Computed values

r2SCAN meta-GGA gives C1 Hf6 N1 [P312] a bulk modulus B<sub>0</sub> of 158 GPa.

DFT (PBEsol) predicts that Co2 Si2 W1 [I4/mmm] has a bulk modulus B<sub>0</sub> of 244 GPa.

DFT (PBEsol) gives Ba1 Pd1 Sr3 [I4mm] a bulk modulus B<sub>0</sub> of 16 GPa.

DFT (PBEsol) predicts that Al1 Cu1 Ni1 Zr1 [P-6m2] has a bulk modulus B<sub>0</sub> of 151 GPa.

DFT (PBEsol) predicts that C2 Sc1 Se2 Y3 [P3m1] has a bulk modulus B<sub>0</sub> of 109 GPa.

PET-OMAD-S+D3(BJ) (machine-learned potential) gives Sr4SeSI4 [C2/m] a bulk modulus B<sub>0</sub> of 24 GPa.

MACE-MPA-0 (machine-learned potential) predicts that Mg2Sc2Pd3Pt9 [I4/mmm] has a bulk modulus B<sub>0</sub> of 161 GPa.

r2SCAN meta-GGA predicts that Cu2 Mg2 Sc1 [P-1] (remark: doubtful: a reported test of magnetic order or of stability may not show what is said of it) has a bulk modulus B<sub>0</sub> of 68 GPa.

EAM (force field) predicts that Co3 Ni4 Pt2 [C2/m] has a bulk modulus B<sub>0</sub> of 199 GPa.

rVV10 predicts that HfP2O6F2 [P-3m1] has a bulk modulus B<sub>0</sub> of 39 GPa.

SevenNet-0 (machine-learned potential) predicts that Au5 Zn2 [C2/c] has a bulk modulus B<sub>0</sub> of 108 GPa.

PET-OMat-S (machine-learned potential) predicts that Si10 Ta2 W3 [C2/m] has a bulk modulus B<sub>0</sub> of 200 GPa.

MACE-MPA-0 (machine-learned potential) gives N2 Ti3 Zr1 [Amm2] a bulk modulus B<sub>0</sub> of 189 GPa.

PET-OMat-S (machine-learned potential) gives Cd1 Fe1 Ge2 O6 [C2/c] a bulk modulus B<sub>0</sub> of 99 GPa.

Stillinger-Weber (force field) gives Hg1 Se1 Te2 Zn2 [Pm] a bulk modulus B<sub>0</sub> of 58 GPa.

MACE-MPA-0 (machine-learned potential) gives Ta5Nb3Co8 [Cm] a bulk modulus B<sub>0</sub> of 219 GPa.